Simulation summary

α-cristobalite SiO2(101) with 4.9 single silanols per nm², reaction O-Sb(NMe2)2* + H2S → O-Sb(NMe2)(SH)* + HNMe2 (co-reactant's ligand exchange; following O-H* + Sb(NMe2)3 → O-Sb(NMe2)2* + HNMe2; the grafted Sb is bonded to one O of the surface), 1.63 nm² cell
functional: r2SCAN+rVV10
Bader atomic charge Q(Sb) of the reacting atom in the transition-state structure: 1.74 e
Bader atomic charge Q(N) of the reacting atom in the transition-state structure: -1.18 e
Bader atomic charge Q(S) of the reacting atom in the transition-state structure: -0.32 e
Bader atomic charge Q(H) of the reacting atom in the transition-state structure: 0.28 e

otherwise unpassivated InSb(110) surface, reaction CH3* + H* → CH4(g) (recombinative desorption) at two bonded surface atoms (In-CH3 and Sb-H), slab model with a 1.80 nm² lateral cell
functional: r2SCAN+rVV10
Bader atomic charge Q(Sb) of the reacting atom in the transition-state structure: -0.33 e
Bader atomic charge Q(In) of the reacting atom in the transition-state structure: 0.69 e
Bader atomic charge Q(H) of the reacting atom in the transition-state structure: -0.08 e
Bader atomic charge Q(C) of the reacting atom in the transition-state structure: -0.36 e

otherwise unpassivated GaSb(110) surface, reaction Ga(CH3)2* → GaCH3* + CH3* (decomposition of an adsorbed fragment; the group's CH3 moves to a surface Ga atom that is three or more bonds from its site, and its Ga atom bonds to a surface Sb atom that is two bonds from its site) at two bonded surface atoms (Ga-CH3 and Sb-Ga(CH3)2), slab model with a 1.58 nm² lateral cell
functional: r2SCAN+rVV10
Bader atomic charge Q(Sb) of the reacting atom in the transition-state structure: -0.37 e
Bader atomic charge Q(C) of the reacting atom in the transition-state structure: -0.39 e